Computed values

Formula; Space group; Functional; Result
Rb7AuO2I2; Imm2, orthorhombic; r2SCAN+rVV10; "5p orbital population per I atom (occupied states) 5.7; centre of gravity of the occupied I 5p states with respect to the top of the valence band -2.99 eV"
Ti4Ge(PO4)6; R3, rhombohedral; r2SCAN+U; "3d orbital population per Ti atom (occupied states) 1.9; centre of gravity of the occupied Ti 3d states with respect to the top of the valence band -3.88 eV; 4s orbital population per Ge atom (occupied states) 1.7; centre of gravity of the occupied Ge 4s states with respect to the top of the valence band -3.69 eV; 4p orbital population per Ge atom (occupied states) 1.1; centre of gravity of the occupied Ge 4p states with respect to the top of the valence band -2.95 eV"
Pd3AuSb; C2/c, monoclinic; r2SCAN meta-GGA; "4d orbital population per Pd atom (occupied states) 9.4; E_F-referenced center of mass of the occupied Pd 4d partial DOS -2.79 eV; 5d orbital population per Au atom (occupied states) 9.7; E_F-referenced center of mass of the occupied Au 5d partial DOS -4.35 eV; 5s orbital population per Sb atom (occupied states) 1.6; E_F-referenced center of mass of the occupied Sb 5s partial DOS -10.02 eV"
Sc4CoNi2Au; R-3m, rhombohedral; r2SCAN meta-GGA; "3d orbital population per Sc atom (occupied states) 1.9; E_F-referenced center of mass of the occupied Sc 3d partial DOS -2.09 eV; 3d orbital population per Co atom (occupied states) 7.9; E_F-referenced center of mass of the occupied Co 3d partial DOS -2.12 eV; 3d orbital population per Ni atom (occupied states) 8.8; E_F-referenced center of mass of the occupied Ni 3d partial DOS -2.16 eV"
GdTa4O12; Pm; r2SCAN meta-GGA; "2p orbital population per O atom (occupied states) 4.9; centre of gravity of the occupied O 2p states with respect to the top of the valence band -2.45 eV"
Cs3Y2ThS6; C2/m, monoclinic; r2SCAN+rVV10; "5p orbital population per Cs atom (occupied states) 5.9; E_F-referenced center of mass of the occupied Cs 5p partial DOS -10.64 eV; 4d orbital population per Y atom (occupied states) 1.8; 6d orbital population per Th atom (occupied states) 2.4; 5f orbital population per Th atom (occupied states) 0.6; E_F-referenced center of mass of the occupied Th 5f partial DOS -3.75 eV"
Ba2RhC2; P-3m1; r2SCAN meta-GGA; "5p orbital population per Ba atom (occupied states) 6.0; E_F-referenced center of mass of the occupied Ba 5p partial DOS -14.42 eV; 4d orbital population per Rh atom (occupied states) 8.6; E_F-referenced center of mass of the occupied Rh 4d partial DOS -2.58 eV; 2p orbital population per C atom (occupied states) 3.4; E_F-referenced center of mass of the occupied C 2p partial DOS -5.14 eV"
Zr2TiNi4As4; Pm, monoclinic; r2SCAN meta-GGA; "4d orbital population per Zr atom (occupied states) 3.2; E_F-referenced center of mass of the occupied Zr 4d partial DOS -3.12 eV; 3d orbital population per Ti atom (occupied states) 2.9; E_F-referenced center of mass of the occupied Ti 3d partial DOS -2.26 eV; 3d orbital population per Ni atom (occupied states) 8.9; E_F-referenced center of mass of the occupied Ni 3d partial DOS -2.29 eV"